## orthorhombic Al10Co2La [Cmcm, #63]
DFT-r2SCAN results
interband ε2 (3 eV): 24
interband ε2 (5 eV): 7.9

## tetragonal Zn3Pd2Hf [P4mm, #99]
DFT-r2SCAN results
interband ε2 (3 eV): 9.5
interband ε2 (5 eV): 8.7

## orthorhombic AlCuCa [Pnma, #62]
DFT-r2SCAN results
interband ε2 (0.5 eV): 33
interband ε2 (0.75 eV): 42
interband ε2 (1 eV): 44
interband ε2 (1.25 eV): 39
interband ε2 (1.5 eV): 35
interband ε2 (2 eV): 20

## HfPd3Al2 [P-3m1]
DFT-r2SCAN results
interband ε2 (0.5 eV): 74
interband ε2 (0.75 eV): 41
interband ε2 (1 eV): 24
interband ε2 (1.25 eV): 22
interband ε2 (1.5 eV): 19
interband ε2 (2 eV): 13

## orthorhombic Hf6C4P [Cmcm, #63]
DFT-r2SCAN results
interband ε2 (3 eV): 13
interband ε2 (5 eV): 8.9

## tetragonal PtCaP [I4_1md, #109]
DFT-r2SCAN results
interband ε2 (3 eV): 6.5
interband ε2 (5 eV): 5.2

## hexagonal In3Pd2NiY3 [P-62m, #189]
DFT-r2SCAN results
interband ε2 (0.5 eV): 34
interband ε2 (0.75 eV): 29
interband ε2 (1 eV): 33
interband ε2 (1.25 eV): 27
interband ε2 (1.5 eV): 18
interband ε2 (2 eV): 18

## δ1-molybdenum mononitride
DFT-r2SCAN results
interband ε2 (3 eV): 8.0
interband ε2 (5 eV): 9.0

## tetragonal AgMg4Ba2Ge3 [P-4m2, #115]
DFT-r2SCAN results
interband ε2 (3 eV): 17
interband ε2 (5 eV): 4.8

## orthorhombic La2PSe [Pmmn, #59]
r2SCAN+rVV10 results
interband ε2 (3 eV): 5.3
interband ε2 (5 eV): 8.2

## hexagonal SnAuPdLa [P-6m2, #187]
DFT-r2SCAN results
interband ε2 (3 eV): 11
interband ε2 (5 eV): 8.3

## tetragonal AlGaBa [P4/nmm, #129]
DFT-r2SCAN results
interband ε2 (3 eV): 18
interband ε2 (5 eV): 4.7